Calculated properties

crystal, space group, method, result
Ni5CuZn6, Cmmm, r2SCAN meta-GGA, interband ε2 (0.5 eV) 34; interband ε2 (0.75 eV) 15; interband ε2 (1 eV) 14; interband ε2 (1.25 eV) 16; interband ε2 (1.5 eV) 15; interband ε2 (2 eV) 10
BaPd₂GaSb, P4/nmm, r2SCAN meta-GGA, interband ε2 (3 eV) 5.9; interband ε2 (5 eV) 5.9
LaMg2GaN, Cmcm, r2SCAN meta-GGA, interband ε2 (0.5 eV) 12; interband ε2 (0.75 eV) 15; interband ε2 (1 eV) 15; interband ε2 (1.25 eV) 12; interband ε2 (1.5 eV) 19; interband ε2 (2 eV) 14
BaRh₂Zn, R3m, r2SCAN meta-GGA, interband ε2 (0.5 eV) 22; interband ε2 (0.75 eV) 27; interband ε2 (1 eV) 23; interband ε2 (1.25 eV) 18; interband ε2 (1.5 eV) 15; interband ε2 (2 eV) 15
Sr₂Pt₃GaGe₄, P4̄m2, r2SCAN meta-GGA, interband ε2 (3 eV) 6.7; interband ε2 (5 eV) 8.3
Mg₃Hf₂TaN₆, C2/m, r2SCAN meta-GGA, interband ε2 (0.5 eV) 2.5; interband ε2 (0.75 eV) 0.97; interband ε2 (1 eV) 2.5; interband ε2 (1.25 eV) 0.73; interband ε2 (1.5 eV) 0.36; interband ε2 (2 eV) 0.25
HfPd₉Sn₂, P4/mmm, r2SCAN meta-GGA, interband ε2 (3 eV) 14; interband ε2 (5 eV) 7.0
K8BaSe6, I-42m, r2SCAN+rVV10, interband ε2 (0.5 eV) 0.63; interband ε2 (0.75 eV) 0.30; interband ε2 (1 eV) 0.13; interband ε2 (1.25 eV) 0.07; interband ε2 (1.5 eV) 0.03; interband ε2 (2 eV) 0.02
Au2ZnAl2, Pmmn, r2SCAN meta-GGA, interband ε2 (0.5 eV) 40; interband ε2 (0.75 eV) 22; interband ε2 (1 eV) 19; interband ε2 (1.25 eV) 22; interband ε2 (1.5 eV) 18; interband ε2 (2 eV) 18
PuRh2Si2, I4/mmm, r2SCAN meta-GGA, interband ε2 (0.5 eV) 33; interband ε2 (0.75 eV) 49; interband ε2 (1 eV) 40; interband ε2 (1.25 eV) 40; interband ε2 (1.5 eV) 34; interband ε2 (2 eV) 18
ZrAl₇, Fm3̄m, r2SCAN meta-GGA, interband ε2 (0.5 eV) 159; interband ε2 (0.75 eV) 88; interband ε2 (1 eV) 85; interband ε2 (1.25 eV) 40; interband ε2 (1.5 eV) 30; interband ε2 (2 eV) 18
Ca₂CoRh₂Ir₂B₄, Fmmm, r2SCAN meta-GGA, interband ε2 (3 eV) 12; interband ε2 (5 eV) 7.3
rutile TaO₂, -, r2SCAN meta-GGA, interband ε2 (3 eV) 0.29; interband ε2 (5 eV) 3.0
LaRh₅P₂, Immm, r2SCAN meta-GGA, interband ε2 (0.5 eV) 37; interband ε2 (0.75 eV) 33; interband ε2 (1 eV) 39; interband ε2 (1.25 eV) 39; interband ε2 (1.5 eV) 34; interband ε2 (2 eV) 23
IrTe₂S₆, C2/m, r2SCAN+rVV10, interband ε2 (0.5 eV) 13; interband ε2 (0.75 eV) 10; interband ε2 (1 eV) 6.2; interband ε2 (1.25 eV) 2.9; interband ε2 (1.5 eV) 3.5; interband ε2 (2 eV) 4.2
Sc₅Au₄Zn, P4/mmm, r2SCAN meta-GGA, interband ε2 (0.5 eV) 82; interband ε2 (0.75 eV) 32; interband ε2 (1 eV) 15; interband ε2 (1.25 eV) 9.3; interband ε2 (1.5 eV) 9.1; interband ε2 (2 eV) 7.1
Ba₂Pd₄AgIn₃, P4̄m2, r2SCAN meta-GGA, interband ε2 (0.5 eV) 55; interband ε2 (0.75 eV) 48; interband ε2 (1 eV) 34; interband ε2 (1.25 eV) 23; interband ε2 (1.5 eV) 17; interband ε2 (2 eV) 10
GdFe₄B, P6/mmm, r2SCAN meta-GGA, interband ε2 (0.5 eV) 68; interband ε2 (0.75 eV) 41; interband ε2 (1 eV) 29; interband ε2 (1.25 eV) 26; interband ε2 (1.5 eV) 30; interband ε2 (2 eV) 24
Sr₃Pd₂Si₄, C2/m, r2SCAN meta-GGA, interband ε2 (3 eV) 9.0; interband ε2 (5 eV) 5.8
Mg4Ni3Cu, P4/mmm, r2SCAN meta-GGA, interband ε2 (0.5 eV) 105; interband ε2 (0.75 eV) 33; interband ε2 (1 eV) 21; interband ε2 (1.25 eV) 15; interband ε2 (1.5 eV) 13; interband ε2 (2 eV) 12
MgZn₄In, F4̄3m, r2SCAN meta-GGA, interband ε2 (3 eV) 5.8; interband ε2 (5 eV) 1.1
SrMg2CrH8, P-3m1, r2SCAN meta-GGA, interband ε2 (3 eV) 1.3; interband ε2 (5 eV) 3.2
Pt₅CuZn₆, P2/m, r2SCAN meta-GGA, interband ε2 (0.5 eV) 65; interband ε2 (0.75 eV) 28; interband ε2 (1 eV) 21; interband ε2 (1.25 eV) 18; interband ε2 (1.5 eV) 16; interband ε2 (2 eV) 13
Sc4MnPt5, P4/mmm, r2SCAN meta-GGA, interband ε2 (3 eV) 4.1; interband ε2 (5 eV) 17